[RPBE//rev-vdW-DF2] Rh(CH2CHCH2)2 adsorbed on Rh(111) already carrying 3.8 I adatoms per square nanometre, supercell area of 1.57 nm² (remark: the same calculation in rev-vdW-DF2 missed its lab check on clean surfaces; the clean surface was searched harder than the layer; the clean surface's cell may differ in width): adsorption energy relative to that on the clean surface (positive = destabilized) = 1.07 eV
[rev-vdW-DF2] CH3 adsorbed on Ru(0001) precovered with 1.3 dmpd per nm², 1.59 nm² cell, dmpd: 2,4-dimethylpentadienyl (remark: this method missed its lab check on clean surfaces; the clean surface's cell may differ in width): adsorption energy relative to that on the clean surface (positive = destabilized) = 0.17 eV
[r²SCAN+rVV10//rev-vdW-DF2] CH3CH2I* on C6H6-precovered Mo(110), 1.7 C6H6 nm⁻², supercell area of 1.75 nm² (remark: the same calculation in rev-vdW-DF2 missed its lab check on clean surfaces; the clean surface's cell may differ in width): adsorption energy relative to that on the clean surface (positive = destabilized) = 0.14 eV
[optB88-vdW//rev-vdW-DF2] CH2CH2OH adsorbed on the Ir(111) surface with 1.9 preadsorbed Cp ligands per nm², supercell area of 1.61 nm² (remark: the same calculation in rev-vdW-DF2 missed its lab check on clean surfaces; the layer has a lower arrangement that the search missed; the clean surface's cell may differ in width): adsorption energy relative to that on the clean surface (positive = destabilized) = 0.18 eV
[RPBE//rev-vdW-DF2] SiH2I* on Mo3Si(110) (Si-terminated) with 5.9 I per nm² pre-adsorbed, supercell area of 1.35 nm² (remark: the same calculation in rev-vdW-DF2 missed its lab check on clean surfaces; an adsorbed state may be short-lived): adsorption energy relative to that on the clean surface (positive = destabilized) = 1.98 eV